Simulation summary

gaseous HiPr-fmd, name: N,N'-diisopropylformamidine by binary-encounter-Bethe (BEB) theory on Hartree-Fock orbitals with an ωB97M-V threshold (remark: not checked against measurements) => electron energy E_max at peak ionization cross section 77 eV